Computed values

the gas-phase dissociative ionization e⁻ + IrOF2 → IrF2⁺ + O + 2 e⁻ / CCSD(T)//ωB97X-D3(BJ) (remark: not checked against measurements; some of this molecule's thresholds have a large triples correction) / thermodynamic energy threshold E_thr at 0 K: 14.76 eV
gas-phase reaction Te(NHMe)2 → Te(NHMe) + NHMe / a collision-limit estimate on PBE0-D3(BJ) (remark: not checked against measurements) / common logarithm of an upper bound on the high-pressure-limit rate constant in s⁻¹ at 200 °C: -1.9 / common logarithm of an upper bound on the high-pressure-limit rate constant in s⁻¹ at 300 °C: 1.7 / common logarithm of an upper bound on the high-pressure-limit rate constant in s⁻¹ at 400 °C: 4.3